Computed values

According to DFT (PBEsol), the fcc Cu Σ17(410)[001] STGB with a solute Mn atom (1 solute atom per 0.79 nm²) (remark: only its sign in r2SCAN was checked against measurements) has a ΔW_sep per solute atom (Rice-Wang), solute at the most stable site of either fracture surface, negative for embrittlement of 0.45 eV.

At the DFT (PBEsol) level, N at the Σ5 (310)[001] symmetric tilt grain boundary in bcc Mo (one solute atom per 0.78 nm²) (remark: only its sign in r2SCAN was checked against measurements) shows a ΔW_sep per solute atom (Rice-Wang), solute at the most stable site of either fracture surface, negative for embrittlement of -0.85 eV.